intermetallic LaRuZn (space group P-62m)
functional: r2SCAN
calculated density: 8.436 g/cm^3
nearest-neighbor distance averaged over all atoms: 2.774 Å
cell parameter a: 7.029 Å
lattice parameter c: 4.215 Å
average distance from the Ru site to its first coordination shell: 2.850 Å

Na2LiCu3Ge6 (sodium lithium copper germanide) (space group R32)
functional: r2SCAN
calculated density: 4.432 g/cm^3
nearest-neighbor distance averaged over all atoms: 2.568 Å
cell parameter a: 6.772 Å
lattice parameter c: 19.22 Å
average distance from the Ge site to its first coordination shell: 2.469 Å

PtAuO2 (space group P2/m)
functional: PBEsol
calculated density: 12.60 g/cm^3
nearest-neighbor distance averaged over all atoms: 2.078 Å
unit cell dimension b: 3.087 Å
lattice parameter c: 6.171 Å
cell angle beta (conventional cell): 101.5 degrees
mean bond length between the Au site and its 2 nearest neighbours: 2.346 Å

PtSe2 (space group R-3m)
functional: r2SCAN+D3(BJ)
calculated density: 8.682 g/cm^3
nearest-neighbor distance averaged over all atoms: 2.508 Å
cell parameter a: 3.693 Å
lattice parameter c: 17.15 Å
mean bond length between the Pt site and its 6 nearest neighbours: 2.508 Å
observed: PtSe2 (P-3m1): density 9.53 g/cm³

Sr2Ni2GeSi (space group P4mm)
functional: r2SCAN
calculated density: 4.543 g/cm^3
nearest-neighbor distance averaged over all atoms: 2.604 Å
cell parameter a: 4.034 Å
lattice parameter c: 8.834 Å
mean bond length between the Ni site and its 4 nearest neighbours: 2.316 Å

ScCu2TaO6 (space group R3)
functional: PBEsol
remark: doubtful
calculated density: 6.897 g/cm^3
nearest-neighbor distance averaged over all atoms: 1.985 Å
cell parameter a: 5.137 Å
lattice parameter c: 14.19 Å
mean bond length between the Cu site and its 6 nearest neighbours: 2.091 Å

Sc4C3 (scandium carbide) (space group I-43d), (110) biaxial strain, ε = -2.4%
functional: HSE06
calculated density: 3.955 g/cm^3
nearest-neighbor distance averaged over all atoms: 2.225 Å
shortest Sc nearest-neighbour distance: 2.224 Å
longest Sc–X distance (X = first-shell neighbor): 2.260 Å
relative change in the (110) interplanar spacing: 1.749 %

intermetallic FeNiCo16 (space group C2/m)
functional: r2SCAN
calculated density: 8.979 g/cm^3
nearest-neighbor distance averaged over all atoms: 2.465 Å
cell parameter a: 8.242 Å
unit cell dimension b: 7.451 Å
lattice parameter c: 7.049 Å
cell angle beta (conventional cell): 115.4 degrees